Computed values

bare cobalt(0001), reaction Mo(C6H6)2 → Mo(C6H6)* + C6H6*, 0.84 nm² surface unit cell | optB88-vdW//r²SCAN+rVV10 (remark: not checked against measurements; a structure isn't fully relaxed) | annealed-surface reaction energy, separated reactants to adsorbed products -2.55 eV
intermediate in the aqueous cleavage of the Si-O bond of Si(OH)3-OHf(OH)3 (a cluster model of a silicate of Hf) by HF2⁻, 3 further explicit waters, etchant at 1 mol/L, associative path; at this point: adduct | B3LYP-D4/C-PCM | d(Si–O) for the bond to the leaving group 1.892 angstrom | d(Si–F) of the new bond 1.716 angstrom | bond angle between the newly attached and departing groups 176 deg
polar orthorhombic (Pca2_1) HfO2, Al on 12.5% of cation sites, Ti on 6.25% of cation sites, compensating O vacancies on 3.12% of O sites, cell and ions relaxed to zero stress, single Hf26Al4Ti2O62 SQS cell | PBEsol (remark: not checked against measurements; the polar phase is strongly distorted) | a 5.208 angstrom | b-axis lattice parameter 4.958 angstrom | c-axis length 5.020 angstrom
single V atom on freestanding 1T-HfS2 monolayer with one S vacancy in the top S layer, adsorption site on approach from below | r²SCAN+rVV10 | Bader charge on the V atom 0.77 e | shortest V-S distance 2.25 angstrom | shortest V-Hf distance 2.85 angstrom
amorphous phase of In-Ga-Zn-O with 1:3:2 cation stoichiometry, O atom (bonded to 1 In and 3 Zn; 3.44 Å from the defect) at interstitial H (charge -1; as H on metal; nearest metals Ga at 1.6 Å, Zn at 2.0 Å, Ga at 2.6 Å, Ga at 2.9 Å and Ga at 3.0 Å) | LAK on r²SCAN geometries (remark: such values missed their lab check; a learned potential made the glass; usually not the lowest form at this charge) | ¹⁷O QCC (C_Q) -2.78 MHz
B2 GaRu in Pm-3m | RPBE | lattice constant a 3.0482 angstrom; vs measured: a = 3.01 Å (CsCl type)
F-terminated amorphous SiO2 (4.1 F nm⁻²), surface O atom (bonded to Si, and to Mo of the adsorbate; 0.1 Å above the adsorbate-free surface's top heavy atom) beside reacted MoOCl4 (split into Cl3MoO (on O) and Cl (on Si)), at a coverage of 0.69/nm² | PBEsol ΔSCF on r²SCAN+rVV10 geometries (remark: its lab check passed, but had no case like this; one small patch, and a learned potential made the glass; the surface is metastable, as it has a lower form; other products may be lower) | O 1s core-level binding energy (CLBE, from the surface's pre-adsorption vacuum level, aligned to one measured peak) 538.03 eV | O 1s chemical shift referenced to the substrate's own O 1s line -0.74 eV
the aqueous cleavage of the Si-O bond of Si(CH3)3-OH (a cluster model of a low-k organosilicate) by F⁻, 3 further explicit waters, etchant at 1 mol/L, associative path | LC-ωPBE-D3(BJ)/SMD//B3LYP-D4 (remark: this method missed its lab check) | ΔG of the reactant complex vs. separated reactants (25 °C) 30.2 kJ/mol | first transition-state free energy referenced to the reactants at infinite separation (silicon–fluorine bond formation, 25 °C) 91.4 kJ/mol | Gibbs free energy change for forming the intermediate adduct from the separated reactants at 25 °C 76.8 kJ/mol | relative free energy of TS2 at 25 °C (Si-O cleavage, separated reactants taken as zero) 105.7 kJ/mol | G(product complex) − G(separated reactants) at 25 °C 78.7 kJ/mol
amorphous In-Ga-O with In:Ga = 1:5, O atom (bonded to 2 In and 2 Ga; 2.50 Å from the defect) at an O vacancy holding one H (charge +1; as H on metal; the missing O was bonded to 1 In and 3 Ga; nearest metals Ga at 2.0 Å, In at 2.3 Å, Ga at 2.4 Å, Ga at 2.9 Å and In at 3.6 Å) | LAK on r²SCAN geometries (remark: such values missed their lab check; a learned potential made the glass) | ¹⁷O QCC (C_Q) -2.54 MHz
a-HfO2 (6.7 OH/nm²), reaction C6H5S* + H* → PhSH at a full inhibitor layer of benzenethiol (bound by PhSH + OH* → C6H5S* + H2O; 4.2 per nm²), 1.19 nm² surface unit cell | transition-state theory on r²SCAN+rVV10 (remark: this method missed its lab check on layers' densities and losses; one patch of a glass that a learned potential made; the loss may only thin the layer) | log10(r_net / s⁻¹) per site at 150 °C, competing reactions neglected 2.9 | log10(r_net / s⁻¹) per site at 250 °C, competing reactions neglected 5.8 | log10(r_net / s⁻¹) per site at 350 °C, competing reactions neglected 7.8 | log10(r_net / s⁻¹) per site at 450 °C, competing reactions neglected 9.1
zinc oxide, Mg_Zn-Li_i pair, charge +1, atom: Mg with 4 O at 1.96 to 2.00 Å, part of the defect | r2SCAN | ground-state partial charge on magnesium from Bader analysis 1.66 e
added Ir atom in a-Si3N4, averaged over the lowest-energy site in each cell | DD-PBE0 on r²SCAN geometries (remark: not checked against measurements; a learned potential made the glass; the guest binds to a flaw of the glass in some cells) | E(2+/+) - E_VBM 1.05 eV | E(+/-) - E_VBM 2.12 eV
bare C54-TiSi2(001), surface Ti atom (bonded to 6 Si, and to 2 O of the adsorbate; 0.1 Å above the adsorbate-free surface's top heavy atom) beside intact adsorbed RuO4, coverage 0.64 per nm² | r²SCAN ΔSCF on r²SCAN+rVV10 geometries (remark: its lab check passed, but had no case like this; the thin slab distorts; the surface is metastable, as it has a lower form; partly dissociated, with a bond stretched by over 18%; at best metastable, as a reacted form is lower; a bond of the surface opens) | Ti 2p3/2 chemical shift referenced to the substrate's own Ti 2p3/2 line 1.02 eV | Ti 2p3/2 XPS shift due to initial-state effects, measured from the substrate's own peak 1.38 eV | Ti 2p3/2 core-level shift from the substrate line (final-state part only) -0.36 eV
bilayer PtSe2 (antiparallel, AbC AcB stacking), stacking read from the bottom up, capitals denote anions, doped in a symmetric double-gate geometry, carrier temperature 300 K, ions clamped, steps taken as upper minus lower vacuum after extrapolating each to halfway between the outermost atomic planes | r²SCAN+rVV10 (remark: this method missed its lab check) | electrostatic potential difference across the stack at an electron concentration of 3×10¹³ cm⁻² 62.4 mV
Si(111):H (1 H per topmost Si), ordered monolayer of the alkene C13H26 (Si-H* + R-CH=CH2 → Si-CH2CH2R*, R = undecyl), Γ = 3.13 molecules nm⁻², 2/cell | rev-vdW-DF2 | tail gauche bond count 0 per cell | average number of bonds between adsorbate and surface, Nb 1 per molecule | average C(molecule)–Si(surface) bond distance 1.92 angstrom
gas-phase oxygen transfer Pt(CH3)2(cod) + N2O → PtO(CH3)2(cod) + N2, cod: 1,5-cyclooctadiene | ωB97M-V//ωB97X-D3(BJ) (remark: this method missed its lab check on activation energies) | activation enthalpy ΔH‡ at 298 K for the singlet pathway from isolated reactants 196.3 kJ/mol
gas-phase ion-pair formation e⁻ + SiMeEt → SiMe⁺ + C2H5⁻ + e⁻ | B2GP-PLYP-D3(BJ)//ωB97X-D3(BJ) (remark: not checked against measurements) | 0 K thermochemical limit for the reaction 10.20 eV
non-crystalline InGaZnO4 formed by cooling at 270 kelvin per picosecond, O atom (bonded to 3 Ga and 1 Zn; to 2 Ga and 1 Zn without the defect; 2.50 Å from the defect) at an O vacancy holding two H (charge 0; as two H on metals; the missing O was bonded to 2 In and 2 Ga; nearest metals Ga at 1.8 Å, In at 2.1 Å, Ga at 2.4 Å, In at 2.5 Å and In at 3.6 Å) | r2SCAN (remark: such values missed their lab check; a learned potential made the glass) | ¹⁷O QCC (C_Q) 3.72 MHz | EFG asymmetry parameter η 0.83
gas-phase ion-pair formation e⁻ + Sn(nBu)Cl3 → Sn(nBu)Cl2⁺ + Cl⁻ + e⁻ | ωB97M-V//ωB97X-D3(BJ) (remark: not checked against measurements) | 0 K thermochemical limit for the reaction 7.48 eV
4H-silicon carbide, point defect Ti_C, 4H phase, 1×10²⁰ cm⁻³ of off-center Ti_C(h) in the +2 charge state, akin to a vacancy-interstitial complex, 300 K, BTE-RTA without electron-phonon scattering | r²SCAN + T-matrix and Boltzmann transport (remark: this method missed its lab check on dopants that give free carriers; the defect's scattering is probably a little low) | frequency below which phonons contribute 50% of κL 2.4 THz | phonon mean free path at 50% cumulative thermal conductivity 2200 nm
Ca-doped tetragonal (P42/nmc) Hf0.5Zr0.5O2 with Ca on 3.12% of cation sites and compensating vacancies on 1.56% of O sites, epitaxial constraint: polar phase (001), biaxial strain -2%, orientation of lowest energy for this phase, 1 SQS, Zr16Hf15CaO63 | LDA (remark: not checked against measurements) | shortest cell edge in the pseudocubic setting 4.901 angstrom | intermediate pseudo-cubic cell parameter 5.095 angstrom | longest edge of the pseudocubic cell 5.120 angstrom
NbSi2/O/NbSi2 stack ((0001)-oriented C40 leads, 3.3 O atoms/nm²), layers listed bottom to top, close-packed directions aligned | LAK + Landauer transport (remark: the same calculation in r2SCAN missed its lab check on sharp joins of pure metals; an idealized interface; a lower structure may exist) | RA product 2.12 fΩ m² | mean reflection coefficient for electrons 41.8 % | conductance per area from the Landauer formula 0.1975 ×10¹⁵ S/m²
polar orthorhombic (Pca21) ZrO2 with Gd on 6.25% of the cation sites and compensating vacancies on 1.56% of the O sites, clamped to the polar phase's (001) plane at 0% biaxial strain, in its own lowest orientation, one quasi-random Zr30Gd2O63 cell | r2SCAN (remark: not checked against measurements) | shortest cell edge in the pseudocubic setting 5.099 angstrom | intermediate pseudo-cubic cell parameter 5.139 angstrom | longest edge of the pseudocubic cell 5.292 angstrom
Mg-Hf co-doped wurtzite GaN with 16.7% Mg and 16.7% Hf on the cation sites, cell and ions relaxed to zero stress, single Ga32Mg8Hf8N48 SQS cell | r2SCAN (remark: not checked against measurements) | ε11^S (static, ⊥ c) 10.22 | c-axis static dielectric constant, strain-clamped 12.34